Simulation summary

Calculations on CHCCHCC/NiAl(100) (Al-terminated) with rev-vdW-DF2 yield a shortest C–Al bond length between adsorbate and surface of 2.05 Å, a r<sub>max</sub>(C–C), adsorbate-internal bonds of 1.45 Å and an intra-adsorbate C–H bond length of 1.10 Å.
Calculations on the gas-phase dissociation YCl3(PMe3)⁺ → YCl3 + PMe3⁺ with ωB97M-V//ωB97X-D3(BJ) (remark: not checked against measurements) yield a ΔE<sub>diss</sub>(0 K) of 0.58 eV.
Calculations on N2H4* dissociation to 2 NH2* on Ir(211) pre-covered with 12.8 F atoms/nm² (supercell area of 1.09 nm²) with RPBE//rev-vdW-DF2 (remark: not checked against measurements; the layer rearranges into a higher form than its reference, and a lower one may exist) yield a reaction energy with each species adsorbed separately of 0.34 eV.
With r2SCAN, we obtain for a pair made of an oxygen vacancy and fluorine at the oxygen position in zircon (ZrSiO<sub>4</sub>) (in the lowest form on its migration path) (remark: a rival form or path lies close; not checked against measurements) a min eig(P<sub>ij</sub>), elastic dipole tensor, q = +1, E<sub>F</sub> − E<sub>VBM</sub> = 0 (positive for expansion) of -8.2 eV, an intermediate principal value of the force dipole tensor (elastic dipole, positive for dilation of the crystal) in the +1 charge state, E<sub>F</sub> at the valence band top of -3.7 eV and a largest principal value of the elastic dipole tensor in charge state +1 with the Fermi level at the VBM (positive for lattice expansion) of 0.0 eV.
With LAK on r²SCAN geometries, we obtain for an O atom (bonded to 4 In at 2.09 to 2.24 Å) in amorphous In-Ga-Zn oxide (In:Ga:Zn = 10:1:1) (defect-free, quenched sample 6) (remark: such values missed their lab check; a learned potential made the glass) an oxygen-17 quadrupolar coupling C_Q of 3.10 MHz.
Calculations on an ordered monolayer of the thiol C2H6S (R-SH → RS* + H*, R = ethyl, H* on a surface anion) on bare GaN(10-10) (3.04 molecules per nm², 1 per cell) with rev-vdW-DF2 (remark: this kind of calculation missed its lab check) yield a monolayer height, measured from the uncoated surface's highest atom to the molecules' highest atom with H omitted of 2.9 Å.
Calculations on a pair made of an interstitial hydrogen atom and boron at the beryllium position in bromellite (BeO) (charge 0, Cs symmetry, local vibrational mode: the highest of 3, mainly a stretch of B-H) with RPBE at r²SCAN's lattice yield a vibrational frequency in the harmonic approximation of 2914 cm^-1.
With DD-PBE0 on HSE06 geometries, we obtain for tungsten at the hafnium position in polar orthorhombic HfO<sub>2</sub> [Pca2<sub>1</sub>, No. 29] (charge -2, spin 1, about C1 symmetry, nucleus: O with 3 Hf at 2.12 to 2.24 Å and 1 W at 2.20 Å, 2.2 Å from the atom with the most spin) (remark: this charge is never the stable one; the electron may be partly the host's own) a ¹⁷O Fermi contact term of -5.21 MHz, an anisotropic ¹⁷O hyperfine coupling constant b (A∥ = a + 2b) of 2.21 MHz, an e²qQ/h for ¹⁷O of 1.42 MHz and a net spin within the atom's Voronoi cell of 0.074 electrons.
Calculations on an individual aluminum atom adsorbed on the (111) surface of rhodium under an equibiaxial compressive strain of 1.5% with PBEsol yield a shortest interatomic distance to Rh at the equilibrium adsorption site (lowest in energy) of 2.41 Å, a h<sub>ad</sub> at the global-minimum site (zero at the clean surface's outermost atom) of 1.85 Å, a q<sub>Bader</sub> at the most stable adsorption site of 1.23 e, an absolute Hirshfeld spin moment of the adatom at its most stable site of 0.00 Bohr magnetons and an energy of the hcp hollow relative to the fcc hollow of -0.063 eV.
With r²SCAN with a full core hole, we obtain for an O atom (neighbours Ga at 1.84 Å (which has 4 O), Ga at 1.87 Å (5 O), Zn at 2.08 Å (4 O), Zn at 2.17 Å (5 O); 2.47 Å from the defect) at an O vacancy (charge +2; the missing O was bonded to 3 Ga; nearest metals Ga at 2.4 Å, Ga at 2.5 Å, Ga at 2.6 Å, Ga at 2.8 Å and Zn at 3.0 Å) in amorphous GaZnO_x (Ga/Zn = 2/1) (1 eV broadening, energy scale calibrated to ZnO's measured peak) (remark: not checked against measurements; a learned potential made the glass; includes a lasting rearrangement of the glass) an absolute height of the 1st of 2 peaks in the oxygen K-edge absorption spectrum of 1.27 Mb and a maximum cross-section σ<sub>max</sub> of O K-edge absorption peak 2 of 2 of 0.97 Mb.
Calculations on a P atom (bonded to 3 O and C) of intact adsorbed BuPO3H2 on hydroxylated monoclinic ZrO2(-111), with 4.5 bridging OH per nm² (coverage 0.75 per nm²) with PBEsol ΔSCF on r²SCAN+rVV10 geometries (remark: its lab check passed, but had no case like this; at best metastable, as a reacted form is lower) yield a P 2p3/2 BE (vs. E<sub>vac</sub> of the adsorbate-free surface, one-point calibration to experiment) of 137.93 eV.
Calculations on interstitial H near the interface of HfO2 on GaN(0001) (1.1 Å into the amorphous HfO2 from interface 1, the Ga face, (0001), of GaN against HfO2, bonded to 1 O at charge +1, bonded to 1 Ga + 1 Hf at charge -1, Fermi level at the VBM of GaN, against H2 molecules) with HISS (remark: one site in one model; not checked against measurements) yield a formation energy for a defect charge of +1 of -3.51 eV.
Calculations on those unreacted O-H bonds that were held in place (1 per cell) around the step Hf-O-H* + TiCl4 → Hf-O-TiCl3* + HCl (earlier: HfCl4 binds at O-H and loses Cl as HCl, then H2O replaces the grafted group's Cl with OH, releasing HCl (three times)) on α-cristobalite SiO<sub>2</sub>(101) surface with 4.9 single silanol groups per nm² (1.6 nm² cell) with finite-field PBEsol (remark: not checked against measurements; each bond is taken as a local mode) yield a total stretching-mode intensity I<sub>IR</sub> before the reaction step (surface-normal field) of 9 km/mol.
With ωB97M-V//ωB97X-D3(BJ), we obtain for the exit-channel complex of the gas-phase In(CH<sub>3</sub>)<sub>3</sub> + NH<sub>2</sub> → In(CH<sub>2</sub>)(CH<sub>3</sub>)<sub>2</sub> + NH<sub>3</sub> abstraction (doublet) (remark: not checked against measurements) a ΔH_298 with respect to the isolated reactants of -87.8 kJ mol⁻¹.
Calculations on a surface Co atom (bonded to 9 Co, and to Cl and Zr of the adsorbate; 0.1 Å above the adsorbate-free surface's top heavy atom; one of 2 alike) beside intact adsorbed ZrCl4 on clean Co(0001) (coverage 1.19 per nm²) with r²SCAN+rVV10 yield a lower end of the Co–Co bond-length range of 2.46 Å, a Co-Co bond length (max) of 2.52 Å, a bond length between surface Co and adsorbate Cl of 2.49 Å and a bond length between surface Co and adsorbate Zr of 3.14 Å.
With harmonic transition-state theory on rev-vdW-DF2, we obtain for Pt(CH<sub>2</sub>CHCH<sub>2</sub>)<sub>2</sub>* ⟶ Pt(CH<sub>2</sub>CHCH<sub>2</sub>)(CH<sub>2</sub>CHCH)* + H* on a 17.7 nm⁻² Pt-precovered, Si-terminated PtSi(011) surface (b < a < c) (1.58 nm² cell) (remark: this method missed its lab check on clean surfaces' barriers; the surface itself rearranges; DFT didn't follow the whole path; may be too fast, as any rise to the separated fragments isn't counted) a log10 of the forward rate constant in s⁻¹ at 200 °C of 0.2, a log10 of the forward rate constant in s⁻¹ at 300 °C of 2.4 and a log10 of the forward rate constant in s⁻¹ at 400 °C of 3.9.
Calculations on perovskite-type SrTiO<sub>3</sub> in which neodymium replaces 4 of the strontium atoms and aluminum replaces 4 of the titanium atoms in 8 formula units (one quasi-random cell, stress-free, space group Cc, pseudocubic axes a ≤ b ≤ c) with PBEsol on r²SCAN+rVV10 geometries (remark: this method missed its lab check) yield an electronic dielectric constant along a of 5.19, an ε<sub>∞</sub> (E ∥ b) of 5.32 and an optical dielectric constant along the c axis of 5.32.
With r²SCAN+rVV10, we obtain for substitutional Sc on the Zn site at the 180° domain wall lying in the (21-30) plane of wurtzite ZnO (an IDB* with a kink every 2½ cells, whose step moves those kinks, charge +1, one defect per 89 Å² of wall) (remark: not checked against measurements; uncorrected for its images' field, which can attract the wall) an E<sub>a</sub> for the wall step through the defect, easier direction of 0.201 eV, a harder-direction activation barrier for a domain-wall step across the defect of 0.202 eV, a maximum cumulative energy rise as the domain wall passes the defect, easier direction of 0.553 eV and an overall barrier to wall passage through the defect, higher-barrier direction of 0.553 eV.
With HSE06 ΔSCF on r²SCAN+rVV10 geometries, we obtain for a C atom (bonded to 3 H and Al; one of 2 alike) of intact adsorbed AlMe2(OiPr) on am-Al<sub>2</sub>O<sub>3</sub> with a surface F concentration of 7.2 at./nm² (coverage 0.90 per nm²) (remark: its lab check passed, but had no case like this; one small patch, and a learned potential made the glass; the surface is metastable, as it has a lower form; a bond of the surface opens) a C 1s BE (vs. E<sub>vac</sub> of the adsorbate-free surface, one-point calibration to experiment) of 289.17 eV.
Calculations on the aqueous cleavage of the Si-Si bond of SiHF2-SiH3 (a cluster model of silicon) by F⁻ with NH4⁺ (3 further explicit waters, etchant at 1 mol/L, its parts already together, associative path) with ωB97M-V/C-PCM//B3LYP-D4 (remark: this method missed its lab check; in ωB97M-V/SMD it lies below a neighboring minimum, so is no barrier from that side) yield a free energy at 25 °C of the third activated complex (2 hydrogen transfers) with the separated reactants taken as zero of 32.5 kJ mol⁻¹.
With rev-vdW-DF2, we obtain for the surface reaction Al(CH<sub>3</sub>CH(CH<sub>2</sub>)CH<sub>3</sub>)2(ads) + NiCl<sub>2</sub>(ads) → Al(CH<sub>3</sub>CH(CH<sub>2</sub>)CH<sub>3</sub>)2Cl(ads) + NiCl(ads) on Al-terminated Ni<sub>2</sub>Al<sub>3</sub>(10-11) (remark: this method missed its lab check; a lower path, on which other bonds change too, may exist) an E<sub>act</sub> vs. separately adsorbed reactants of 0.93 eV.
With PBE0-D3(BJ)//ωB97X-D3(BJ), we obtain for the reactant complex of the gas-phase oxidative addition Rh(Me-amd)(CO) + HI → RhH(Me-amd)I(CO) (singlet; Me-amd: N,N'-dimethylacetamidinate) (remark: not checked against measurements) a ΔH_298 with respect to the isolated reactants of -91.7 kJ mol⁻¹.
Calculations on the etch step CH3F(g) → CH3 (on 1 Si) + F (on 1 Si) (CH3F breaking its C-F bond) on Si(111)(2×2) surface reconstructed with adatoms and rest atoms, no adsorbates (1.54 nm² cell) with r²SCAN+rVV10 yield a fluorine-carbon distance in the transition-state geometry, for the bond that breaks of 1.73 Å and a lower bound on the imaginary frequency of the transition state of 505 cm^-1.
Calculations on C substituting for Si close to the interface between SiO<sub>2</sub> and 4H-SiC(1-100) (5.8 Å into the amorphous SiO2 from interface 1, at a site bonded to 4 O, Fermi level at the VBM of 4H-SiC, against graphite and Si) with HSE06 (remark: one site in one model; includes a wider rearrangement of the stack; not converged with the cell's size; not checked against measurements) yield a formation energy for a defect charge of 0 of 7.38 eV.
With HISS, we obtain for a Ga-site vacancy close to the Al<sub>2</sub>O<sub>3</sub>/In<sub>0.5</sub>Ga<sub>0.5</sub>As(001) interface (As-terminated substrate) (5.4 Å into the In0.5Ga0.5As from interface 1, the upper As-terminated (001) face of In0.5Ga0.5As against Al2O3, at a site bonded to 4 As, Fermi level at the VBM of In0.5Ga0.5As, against α-Ga) (remark: one site in one model; the defect moves or rebonds away from this site; not converged with the cell's size; a hybrid's energy for a metal is a doubtful reference; not checked against measurements) a formation energy for a defect charge of 0 of 3.60 eV.
With PBEsol, we obtain for Zn substituting for Mo at the (112)[1-10] symmetric tilt grain boundary in C11b MoSi2 (one solute atom per 0.82 nm²) (remark: not checked against measurements) an energy change on moving the solute from a substitutional site in bulk MoSi<sub>2</sub> to the most stable segregation site of -0.79 eV.
Calculations on an O atom (bonded to 1 Ga and 3 Zn at 1.97 to 2.08 Å) in amorphous GaZnO_x (Ga/Zn = 1/2) (defect-free, quenched sample 3) with r²SCAN with semicore states (remark: such values missed their lab check; a learned potential made the glass) yield an oxygen-17 quadrupolar coupling C_Q of 2.47 MHz.
Calculations on an O atom (bonded to 1 Si at 1.63 Å and 2 Ga at 1.93 to 2.06 Å; 1.8 Å from the defect's centre; 0.6 Å into the amorphous SiO2 from the interface at the metal face (0001) of Al0.25Ga0.75N) at a Ga dangling bond (backed by three N) with added F (charge 0; at the interface at the metal face (0001) of Al0.25Ga0.75N) in a stack of Al<sub>0.25</sub>Ga<sub>0.75</sub>N with SiO<sub>2</sub> films on its polar faces with r²SCAN ΔSCF on HSE06 geometries (remark: atoms' shifts narrowly missed their lab check; one small model of the interface; the passivant doesn't stay bonded at the defect; the defect has rebonded away from its first site) yield a ΔBE(O 1s) vs. the interior mean of defect-free amorphous SiO<sub>2</sub> of -0.79 eV.
Calculations on As substituting for Si at the coincidence interface of C54 TiSi<sub>2</sub>(001) with N-terminated wurtzite AlN(000-1) (one solute atom per 0.79 nm², matched at 4:9 surface cells, rotated by 0.1°, AlN strained by 2.5% and 1.9%, with a the shortest axis and c the longest) with PBEsol (remark: the same calculation in r2SCAN missed its lab check; an idealized interface, with no sites tried inside the AlN; the conductor would break within itself first; the fracture surfaces are metastable) yield an effect of solute on work of separation, per solute atom, Rice-Wang (positive = cohesion-enhancing, negative = embrittling), TiSi<sub>2</sub>-side fracture surface carrying the solute of -1.08 eV.
Calculations on an N atom (bonded to 2 C and Si) of intact adsorbed SiH3(NiPr2) on bare anatase TiO2(101) (coverage 0.86 per nm²) with r²SCAN ΔSCF on r²SCAN+rVV10 geometries (remark: its lab check passed, but had no case like this) yield a N 1s BE (vs. E<sub>vac</sub> of the adsorbate-free surface, one-point calibration to experiment) of 403.50 eV.
Calculations on a Ti atom (bonded to 1 O at 2.03 Å, 1 H at 2.06 Å, 1 C at 2.13 Å and 3 Al at 2.71 to 3.05 Å; bonded to the added H; in the electrode's outer plane) at interstitial H (1.8 Å into the monoclinic HfO2(001) from the electrode's outer plane) in a stack of monoclinic HfO<sub>2</sub>(001) film with Ti<sub>3</sub>AlC(001) top and bottom electrodes with PBEsol ΔSCF on r²SCAN geometries (remark: atoms' shifts narrowly missed their lab check; one small model of the interface; the stack's own moments are left out) yield a Ti 2p3/2 CEBE (zero at E<sub>F</sub>, scale calibrated to one measured line) of 454.94 eV, a shift in the titanium 2p binding energy from its average in the interior of the electrode in the structure without the defect of 0.36 eV, an initial-state part of ΔE<sub>B</sub>(Ti 2p) w.r.t. the mean E<sub>B</sub> of interior electrode sites with the defect absent of 0.49 eV and a total minus initial-state Ti 2p core-level shift, both measured from the mean line inside the electrode in the defect-free model of -0.13 eV.
With harmonic transition-state theory on rev-vdW-DF2, we obtain for the decomposition of surface-bound CH<sub>3</sub>C(CH<sub>2</sub>)CH<sub>3</sub> to surface-bound CH<sub>3</sub>C(CH)CH<sub>3</sub> and hydrogen adatom on Ni(111) (remark: this method missed its lab check on barriers) a log10 of the forward rate constant in s⁻¹ at 200 °C of 8.3, a log10 of the forward rate constant in s⁻¹ at 300 °C of 9.1, a log10 of the forward rate constant in s⁻¹ at 400 °C of 9.8, a 300 °C reverse rate constant per site at unit coverages, log10(k/s⁻¹) of 8.1 and a log10 of the reaction probability per gas-surface collision at 300 °C of 0.0.